Simulation summary

crystal, space group, case, theory, remark, result
monoclinic BaCd2Cs2Te4, C2/m, "(010) facet, 4.7 Å thick film", DFT (PBEsol), -, surface energy γ 0.3 J/m²
monoclinic Cu2SSeTeZr, C2/m, "(001) facet, 14.0 Å thick film", r2SCAN meta-GGA, -, ionization energy 4.3 eV
tetragonal MgN4WZn2, I-42m, "(100) facet, 11.7 Å thick film", HSE06 hybrid DFT, -, calculated smallest valence-to-conduction band gap at the same k-point 1.252 eV
MoFePtNi, I-4m2, "(100) surface, 7.2 Å film", r2SCAN meta-GGA, doubtful, mean NN distance 2.530 angstrom; film thickness t from the outermost nuclear positions 5.612 angstrom; minimum nearest-neighbour distance 2.495 angstrom
monoclinic HgSSeTeZn2, Cm, -, optPBE-vdW, doubtful: it includes the strain energy of another functional's geometry, "energy of mixing ΔE_mix (reference states: HgZn2SSe2 and HgZn2STe2, both in space group P3m1) 3.945 meV atom⁻¹"
cubic CuMgNiY, F-43m, "neutral Ni vacancy, cell size N_atoms = 32", DFT (PBEsol), -, density of states N(E) averaged over approximately EF ± 0.4 eV 0.661 states/eV per atom
monoclinic ordered WS1.5Te0.5, P2/m, "neutral Te-on-W antisite defect (next to 5 S and 1 Te), cell size N_atoms = 24", LAK, "doubtful: the moment doesn't fit the electron count, so bands are partly filled on this k-mesh", total magnetization of the cell 0.595 μB; largest on-site spin moment 0.211 μB
RuCuAl3, I4mm, "(110) surface, 4.4 Å film", DFT (PBEsol), -, electron work function 4.6 eV